Calculated properties

| compound | symmetry | method | remark | ΔH_f [eV atom⁻¹] |
|---|---|---|---|---|
| NbAu6Ga | P4/mmm | HSE06 | doubtful: it includes the strain energy of another functional's geometry | 0.1 |
| hexagonal RhAl3 | P63/mmc, #194 | r2SCAN | - | -0.7 |